First-principles data

compound  system  theory  remark  initial-state O 1s binding-energy shift (relative to its element's mean in the defect-free film) [eV]  initial-state O 1s binding-energy shift (relative to the same atom without the defect) [eV]
amorphous phase of In-Ga-Zn-O with 1:3:6 cation stoichiometry  O atom (bonded to 1 In, 1 Ga and 2 Zn; 2.95 Å from the defect) at an O vacancy holding one H (charge +1; as H on metal; the missing O was bonded to 1 In, 1 Ga and 1 Zn; nearest metals Ga at 2.0 Å, Zn at 2.3 Å, In at 2.7 Å, Zn at 3.3 Å and Zn at 3.5 Å)  r²SCAN  not checked against measurements; a learned potential made the glass; includes a lasting rearrangement of the glass; without the cell's charged background, about 0.2 eV higher per unit of positive charge; with the core hole its sign may differ  0.27  0.27
amorphous phase of InGaZnO4 (270 K/ps quench)  O atom (bonded to 2 In and 1 Ga; to 2 In, 1 Ga and 1 Zn without the defect; 3.51 Å from the defect) at interstitial H (charge +1; as a hydroxyl; nearest metals Ga at 2.6 Å, Zn at 2.7 Å, In at 2.7 Å, In at 3.0 Å and In at 3.0 Å)  r²SCAN  not checked against measurements; a learned potential made the glass; includes a lasting rearrangement of the glass; without the cell's charged background, about 0.2 eV higher per unit of positive charge; with the core hole its sign may differ  0.62  -0.01